Computed values

Calculations on NaAgCo₂O₄ (C2/m) with PBEsol yield an E_form of -1.02 eV per atom.
With PBE, we obtain for the (100) surface of CrGeTe2 (Pnnm) (13.6 Å film) an electron work function of 4.46 eV.
Calculations on Si₆SnGe₅ (P31m) with r²SCAN yield a me* of 0.35 m_e.
Calculations on a neutral Ge vacancy in GeO₂ (P4₃2₁2) (24-atom host supercell, O-rich regime) with rev-vdW-DF2 (remark: doubtful: it includes the strain energy of another functional's geometry) yield an energy of formation of 6.13 eV.
With PBE, we obtain for Ta₂NbCN₂ (Amm2) a density of states within about 0.4 eV of the Fermi energy of 0.237 states/eV per atom.
Calculations on B2 FeRh (Pm3̄m) with PBE yield a density of states within about 0.2 eV of the Fermi energy of 0.980 states/eV per atom, a mean Fermi velocity ⟨vF⟩ of 3.002 10⁵ m/s, a spin polarization ratio near the Fermi energy of -80.13 % and a largest atomic spin magnetic moment of 3.248 μ_B. As measured, it has an ordered moment of 3.3 μB (CsCl type, for Fe, antiferromagnetic phase, neutron diffraction).
With WC, we obtain for NiAs-type NiTe (101̄0) (P6₃/mmc) (thickness t = 3.4 Å) a density of states within about 0.2 eV of the Fermi energy of 0.694 states/eV per atom.
With HSE06, we obtain for CuAu-ordered Ga₂SbAs (P4̄m2) a theoretical energy band gap of 0.18 eV. In the lab, GaAs0.5Sb0.5 (alloy, F-43m) shows a band gap of 0.81 eV.
With LDA, we obtain for an isolated sheet of 3R-MoSSe (R3m) (3 monolayers) a theoretical Eg^dir of 0.606 eV.
With r²SCAN, we obtain for a neutral N vacancy in WC-type NbN (54-site supercell) a density of states within about 0.4 eV of the Fermi energy of 0.150 states/eV per atom.
Calculations on an isolated sheet of Bi₂Sb₂SeTe₅ (Pm) (1-layer slab) with HSE06 (remark: doubtful) yield an ionisation energy of 5.45 eV.
With PBEsol, we obtain for HfTiO₄ (C2/m) an atomic volume of 12.7 Å³/atom.
Calculations on C substituting for N in Ga2NP (P3m1) (25% C) with PBEsol yield a cell parameter a of 3.452 Å, a c-axis lattice parameter of 5.970 Å, an average of the 4 shortest interatomic distances from the doping site of 2.006 Å and a relative change in mean atomic volume of -0.662 %.
Calculations on AuCu₃ (112̄0) (R3̄m) (thickness t = 4.0 Å) with PBE (remark: doubtful: the k-mesh, or the interpolation on it, may be too coarse) yield an electron work function of 4.34 eV.
With SevenNet-0 (machine-learned potential), we obtain for LaBiAl₂O₆ (I4̄2m) an E_form of -2.71 eV per atom.
With PBEsol, we obtain for NiTeSe (112̄0) (P3m1) (thickness t = 9.3 Å) an electron work function of 4.81 eV.
With PBE, we obtain for the (110) surface of SnGe (F-43m) (4.3 Å film, hydrogen-capped) a theoretical energy band gap of 1.48 eV.
Calculations on a sheet of NbSnSeS3 (Pm) (1 layer) with PBE+D3(BJ) yield an electronic DOS g(EF) of 0.442 states/eV per atom.
With rev-vdW-DF2, we obtain for an isolated sheet of Sn₂S₃Se (Cm) (2 monolayers) a theoretical energy band gap of 0.88 eV.
Calculations on Ca₂Au₂Pb (100) (P4/mbm) (thickness t = 11.7 Å) with LDA yield an E_surf of 0.98 J m⁻².
Calculations on Te-site I in a sheet of InTe (25% I-doped) with PBE yield a vertical height h between the lowest and highest atoms of 5.949 Å, an average of the 3 shortest interatomic distances from the doping site of 3.122 Å and an areal strain based on area per atom of 5.649 %.
With PBE, we obtain for CuSe₂ (110) (Pa3̄) (thickness t = 6.6 Å) a density of states within about 0.2 eV of the Fermi energy of 0.582 states/eV per atom.
Calculations on TiNi₂Al (110) (Fm3̄m) (thickness t = 8.3 Å) with PBEsol yield a density of states within about 0.2 eV of the Fermi energy of 0.739 states/eV per atom.
With r²SCAN, we obtain for a neutral Mg vacancy in Mg2Sc (P63/mmc) (24-atom cell, Mg-rich) an energy of formation of 1.33 eV.